{"compound": "monoclinic HfO2(001) hydroxylated to 7.6 bridged OH groups/nm²", "system": "surface Hf atom (bonded to 6 O, and to N of the adsorbate; 1.0 Å below the adsorbate-free surface's top heavy atom; one of 2 alike) beside the adsorbed product of the step O-H* + ZrCp(NMe2)3 → O-Zr(C5H5)(NMe2)2* + HNMe2, adsorbed at a surface density of 0.95 × 10¹⁴ per cm²", "method": "PBEsol ΔSCF on r2SCAN+rVV10 geometries", "remark": "its lab check passed, but had no case like this; its calibration, in a metal, may not carry over; the product may have lower forms; less sure for a transition metal in a compound", "Hf 4f7/2 core ionization energy (relative to the vacuum level of the surface with no adsorbate, calibrated using one experimental peak) [eV]": 21.08}